derived from the RPA on formation and cohesion (on PBEsol's orbitals) gives Li$_{4}$Ga$_{3}$H$_{12}$(BH$_{4}$) (Cm) a RPA-calculated energy of formation per atom of hydrogen of -0.24 eV.

derived from the RPA on formation and cohesion (on PBEsol's orbitals) gives LiGaH$_{4}$ (Cmcm) a RPA-calculated energy of formation per atom of hydrogen of -0.17 eV.